Calculated properties

Q: What does BEEF-vdW give for the Co_Nb defect in fergusonite NbYO₄ (space group No. 15) (1 in 4)?
A: The net spin magnetic moment per cell is 4 μB and the largest on-site spin moment is 2.329 μB.